Simulation summary

Ru(0001) surface covered by a quarter monolayer of oxygen on hcp sites in a (2×2) pattern, bis(ethylcyclopentadienyl)ruthenium adsorbed on a full inhibitor layer of butanethiol (bound by BuSH → C4H9S* + ½ H2; 5.7 per nm²), 1.76 nm² cell
functional: transition-state theory on optB88-vdW//r2SCAN+rVV10
remark: not checked against measurements; with estimated vibrations
log10 of the rate constant of molecular desorption in s⁻¹ (150 °C): 11.7
log10 of the rate constant of molecular desorption in s⁻¹ (250 °C): 13.0